ordered Zr$_{0.75}$Hf$_{0.25}$O$_2$ in Amm2, (001) plane strained biaxially by -0.75%
functional: DFT (PBEsol)
lattice constant a: 3.553 Å
lattice constant b: 7.103 Å
lattice constant c: 10.36 Å
density: 7.368 g/cm³
mean distance to the nearest neighbour: 2.064 Å
shortest distance from O to its first shell of neighbours: 2.053 Å

HfGeTi$_2$O$_8$ in Pmm2, (001) plane strained biaxially by -2%
functional: HSE06 hybrid DFT
calculated band gap: 4.39 eV

Ge$_6$SeTe$_5$ in Cm, (001) plane strained biaxially by +2%
functional: r2SCAN meta-GGA
hole mass (harmonic mean over directions): 0.232 m_e
energy relative to the unstrained cell: 3.286 meV/atom
mean in-plane stress, positive in tension: 1.016 GPa

CdHgS2 in P-4m2, +4.5% shear strain between [110] and [001]
functional: r2SCAN meta-GGA
remark: without LO-TO splitting
highest zone-center phonon frequency: 278 cm⁻¹

Li3AuCr2O6 in C2/m
functional: PBE+U
largest spin moment on one atom: 2.960 μB

CdAs2O6 in P-31m
functional: DFT (PBEsol)
static dielectric constant: 11.1

ScInN2 in C2/m, -2.25% biaxial strain in the (001) plane, other dimensions held
functional: DFT (PBEsol)
remark: doubtful
energy relative to the unstrained cell: 18.97 meV/atom

Cd$_2$ZnCl$_6$ in P$\bar{3}$m1, +3% [11$\bar{2}$0] uniaxial strain
functional: DFT (PBE)
remark: doubtful
hole mass (harmonic mean over directions): 1.409 m_e